{"compound": "non-crystalline InGaZnO4 formed by cooling at 270 kelvin per picosecond", "system": "In atom (neighbours O at 2.12, 2.18, 2.22, 2.36 and 2.41 Å; H at 2.16 Å; nearest metal Ga at 2.93 Å; 2.11 Å from the defect) at an O vacancy holding one H (charge 0; as H on metal; the missing O was bonded to 1 In, 1 Ga and 2 Zn; nearest metals Zn at 1.7 Å, In at 2.1 Å, Ga at 2.3 Å, Zn at 2.4 Å and In at 3.4 Å)", "method": "r2SCAN", "remark": "not checked against measurements; a learned potential made the glass; it may ionize in a larger cell; this method's Ga and In couplings were 30 to 70% too small in two measured radicals; the isotropic part lacks core polarization; this form is never the stable one in HSE06", "¹¹⁵In Fermi contact hyperfine coupling [MHz]": 1811, "¹¹⁵In hyperfine coupling tensor principal component (smallest in magnitude) [MHz]": 1759, "principal value of A(¹¹⁵In) with the second-largest magnitude [MHz]": 1761, "A_max(¹¹⁵In) (hyperfine principal value of largest magnitude) [MHz]": 1914}